Simulation summary

With HSE06, we obtain for an O vacancy near the interface of amorphous HfO2 on amorphous In3GaZn2O8 (2.8 Å into the amorphous In3GaZn2O8 from interface 2, total charge +2, reaction: H in the O vacancy + H on a nearby anion → the vacancy + H2) (remark: one path at one site in one model; not checked against measurements) an activation energy of the reverse reaction of 0.09 eV.
With HISS, we obtain for a regular O atom near the interface of HfO2/SiO2 on Si(001) (1.0 Å into the amorphous SiO2 from interface 1, the upper (001) face of Si against SiO2, total charge +1, reaction: H in a bond of the channel → H on the interface's O) (remark: one path at one site in one model; not checked against measurements) an activation energy of the reverse reaction of 1.38 eV.
Calculations on a Si dangling bond (backed by three Si, a centre of the Pb family) near the interface of interface between SiO2 and Si(110) (0.9 Å into the Si from interface 1, total charge 0, reaction: Si• + NH3 → Si-NH2 + H) with HISS (remark: one path at one site in one model; the released atom ends up bonded, not free; an end point may not be fully relaxed; more than one step, with one saddle converged; not checked against measurements) yield an activation energy of the reverse reaction of 0.75 eV.
Calculations on the etch step (*O)2SiF2 + HF(g) + H2O(g) → (*O)SiF3 + *OH + H2O(g) (HF breaking the Si-O back bond, with H2O as the proton's relay) on hydroxylated α-quartz SiO2(0001) with 9.7 geminal silanols per nm² (A = 1.44 nm² per surface cell) with ωB97M-V//r2SCAN+rVV10 with a CCSD(T) cluster correction (remark: r2SCAN+rVV10 missed its lab check on barriers; a higher saddle may lie on the way; a lower path may exist; the saddle covers only a later part of the step; the saddle covers only part of the step) yield a reverse barrier height referenced to the adsorbed products of 0.64 eV.
Calculations on the reaction BH2* + H* → BH* + H2(g) (elimination from an adsorbed fragment; the group's H leaves with the other site's H) at the two atoms of one dimer (Si-BH2 and Si-H) on otherwise H-terminated Si(001)-(2×1) (lateral cell area of 2.36 nm²) with HSE06-D3(BJ)//r2SCAN+rVV10 (remark: not checked against measurements; the path's product lies well above the lowest) yield an E_b,rev referenced to the adsorbed products of 0.56 eV.
With HISS, we obtain for ordinary oxygen site in the vicinity of the interface of amorphous HfO2 on amorphous InGa3Zn2O8 (4.0 Å into the amorphous InGa3Zn2O8 from interface 2, total charge +1, reaction: O-H → H on another O, sought towards the channel's middle) (remark: one path at one site in one model; the products have a lower arrangement; not checked against measurements) an activation energy of the reverse reaction of 0.19 eV and a reaction energy ΔE_r (E_FS − E_IS) of 1.08 eV.
With RPBE, we obtain for a 2Si+1Ga-backed N dangling-bond trap near Si3N4 on polar-face Al0.25Ga0.75N (1.5 Å into the amorphous Si3N4 from interface 1, the metal face, (0001), of Al0.25Ga0.75N against Si3N4, total charge 0, reaction: N• + H2 → N-H + H) (remark: one path at one site in one model; the released atom ends up bonded, not free; more than one step, with one saddle converged; not checked against measurements) an activation energy of the reverse reaction of 2.23 eV.
Calculations on an As dangling bond (backed by three Ga) near the interface of HfO2 on GaAs(110) (1.3 Å into the GaAs from interface 1, the upper (110) face of GaAs against HfO2, total charge 0, reaction: As• + H2 → As-H + H) with HSE06 (remark: one path at one site in one model; the released atom ends up bonded, not free; an end point may not be fully relaxed; not checked against measurements) yield an activation energy of the reverse reaction of 0.11 eV.
With RPBE//r2SCAN+rVV10, we obtain for the reaction Si2H6(g) → Si2H5* + H* (dissociative adsorption; Si2H5 goes to the Si atom and H to the As atom) at the two atoms of one dimer (bare Si and bare As) on bare Si(001)-2×1 surface (lateral cell area of 2.36 nm²) (remark: r2SCAN+rVV10 missed its lab check on barriers; a lower path may exist; its electronic state is in doubt) a reverse reaction barrier of 1.52 eV.
Calculations on a near-interface C dangling bond with three Si neighbours in SiO2 on the polar 4H-SiC surfaces (0.8 Å into the 4H-SiC from interface 2, the C face, (000-1), of 4H-SiC against SiO2, total charge +1, reaction: C-H → bare C + H in a nearby bond) with HSE06 (remark: one path at one site in one model; the bonds that change differ from those named; this method missed its lab check) yield an activation energy of the reverse reaction of 1.03 eV.
With r²SCAN, we obtain for a regular O atom near the interface of amorphous Al2O3 on amorphous In3GaZn2O8 (3.2 Å into the amorphous Al2O3 from interface 2, total charge +1, reaction: O-H → H on another O, sought towards the channel's middle) (remark: one path at one site in one model; the bonds that change differ from those named; the products have a lower arrangement; not checked against measurements) an activation energy of the reverse reaction of 0.94 eV and a reaction energy ΔE_r (E_FS − E_IS) of 0.06 eV.
With ωB97M-V//r2SCAN+rVV10, we obtain for the reaction SiHCl(g) → SiHCl* (addition to dangling bonds; the Si atom bridges the two sites) at the two atoms of one dimer (bare Ge and bare Ge) on otherwise H-terminated Si(001)-(2×1) (lateral cell area of 2.36 nm²) (remark: r2SCAN+rVV10 missed its lab check on barriers; a barrierless path may exist; other bonds change too) a reverse reaction barrier of 0.14 eV.
Calculations on the ligand transfer F* + AlCl(CH3)2 → CH3* + AlFCl(CH3), which hands CH3 to a top Ga atom (originally bonded to 3 F and 2 O) on fluorinated β-phase Ga2O3(010) with 11.6 F per square nanometre (A = 1.37 nm² per surface cell) with RPBE//r2SCAN+rVV10 (remark: r2SCAN+rVV10 missed its lab check on barriers; a higher saddle may lie on the way; the saddle covers only a later part of the step; the saddle covers only part of the step; the saddle may be that of another motion; the surface is metastable, as it has a lower form) yield a reverse barrier height referenced to the adsorbed products of 0.24 eV.
With HSE06, we obtain for a Si dangling bond (backed by three Si) near the interface of SiO2 on Si0.75Ge0.25(001) strained to Si (0.8 Å into the Si0.75Ge0.25 from interface 2, total charge -1, reaction: Si-H + H in a bond of the channel → bare Si + H2) (remark: one path at one site in one model; the bonds that change differ from those named; the products have a lower arrangement; this method missed its lab check) an activation energy of the reverse reaction of 0.50 eV.
With r2SCAN+rVV10, we obtain for an O vacancy near the o-HfO2(100)/a-SiO2 interface (0.7 Å into the orthorhombic HfO2 from interface 1, total charge 0, reaction: among the atoms of the O vacancy + H2, a step that breaks O-Si and forms Hf-O and Hf-H) (remark: one path at one site in one model; a more direct path may be much lower; a doubtful saddle; no saddle lies above both ends; not checked against measurements) an activation energy of the reverse reaction of 1.20 eV.
With HSE06, we obtain for a threefold-coordinated Ga atom with one dangling bond and three N neighbours, near the interface between SiO2 and the polar faces of GaN (0.7 Å into the GaN from interface 1, the Ga face, (0001), of GaN against SiO2, total charge 0, reaction: among the atoms of Ga• + HCl, a step that breaks O-H and forms Ga-Cl) (remark: one path at one site in one model; a more direct path may be much lower; an end point may not be fully relaxed; the end is hardly a minimum; the products have a lower arrangement; not checked against measurements) an activation energy of the reverse reaction of 0.01 eV.
Calculations on the reaction SnH4(g) + H* → SnH3* + H2(g) (exchange with a surface group; the two bonds swap partners) at a surface Ge atom on Ge(111)-H surface (lateral cell area of 1.25 nm²) with HSE06-D3(BJ)//r2SCAN+rVV10 (remark: not checked against measurements; other bonds change too; the product isn't quite the equation's) yield an E_b,rev referenced to the adsorbed products of 1.28 eV.
Calculations on ordinary oxygen site in the vicinity of the interface of amorphous HfO2 on amorphous InGaZnO4 (0.8 Å into the amorphous HfO2 from interface 1, total charge +1, reaction: O-H → H on another O, sought towards the channel's middle) with HISS (remark: one path at one site in one model; may include a change elsewhere in the stack; the products have a lower arrangement; not checked against measurements) yield an activation energy of the reverse reaction of 0.54 eV and a reaction energy ΔE_r (E_FS − E_IS) of -0.24 eV.
With HSE06, we obtain for an O vacancy near the interface of Hf0.5Zr0.5O2/SiO2 on Si(001) (0.1 Å into the amorphous Hf0.5Zr0.5O2 from interface 2, the first interface of SiO2 with Hf0.5Zr0.5O2, total charge +1, reaction: H in the O vacancy → the vacancy + H on a nearby anion) (remark: one path at one site in one model; the products have a lower arrangement; not checked against measurements) an activation energy of the reverse reaction of 0.52 eV and a reaction energy ΔE_r (E_FS − E_IS) of 1.29 eV.
Calculations on the etch step *GaCl2 + *N + HF(g) + HF(g) → *GaCl2-F + *N-H + HF(g) (HF splitting its H-F bond over GaCl2 and N, with a second HF as the proton's relay) on GaN(0001), with three Cl for every four top Ga atoms (A = 1.05 nm² per surface cell) with HSE06-D3(BJ)//r2SCAN+rVV10 (remark: not checked against measurements; a higher saddle may lie on the way; other bonds change too; the polar slab has an unscreened field; the product isn't quite the equation's; the saddle covers only a later part of the step; the saddle covers only part of the step) yield a reverse activation barrier relative to an intermediate of 0.77 eV.
With RPBE//r2SCAN+rVV10, we obtain for the ligand transfer Cl* + BBr3 → Br* + BClBr2, which hands Br to a top Hf atom (originally bonded to 4 O and 3 Cl) on HfO2(-111) (monoclinic, chlorinated surface, 9.2 Cl/nm²) (A = 1.31 nm² per surface cell) (remark: r2SCAN+rVV10 missed its lab check on barriers; a far lower form of the product probably exists; a lower path may exist; includes the strain of a crowded layer) a reverse barrier height referenced to the adsorbed products of 1.66 eV.
Calculations on an N dangling bond (backed by two Si) near the interface of Si3N4 on Si(001) (3.3 Å into the amorphous Si3N4 from interface 1, total charge 0, reaction: N• + H2 → N-H + H) with HSE06 (remark: one path at one site in one model; the bonds that change differ from those named; an end point may not be fully relaxed; more than one step, with one saddle converged; the path dips below its end; not checked against measurements) yield an activation energy of the reverse reaction of 0.43 eV.
Calculations on the etch step *Al + *OH + HCl(g) + H2O(g) → *Al-Cl + H2O(g) + H2O(g) (HCl turning OH into H2O, with H2O as the proton's relay) on amorphous Al2O3 with an OH coverage of 7.2 nm⁻² (A = 1.11 nm² per surface cell) with RPBE//r2SCAN+rVV10 (remark: not checked against measurements; a barrierless path may exist; a higher saddle may lie on the way; one patch of a glass that a learned potential made; other bonds change too; the saddle covers only a later part of the step; the saddle covers only part of the step; the saddle may be that of another motion; the surface is metastable, as it has a lower form) yield a reverse barrier height referenced to the adsorbed products of 0.11 eV.
Calculations on the reaction N-H* + Si(nPr)Cl3 → N-Si(nPr)Cl2* + HCl (first ligand exchange) on β-Si3N4(0001) terminated with 6.0 NH2 and 6.0 NH groups per nm² (lateral cell area of 1.50 nm²) with r2SCAN+rVV10 (remark: this method missed its lab check on barriers; other bonds change too) yield an E_b,rev referenced to the adsorbed products of 1.21 eV and an E_a,overall incl. desorption (largest energy increase from any state to a later one) of 1.05 eV.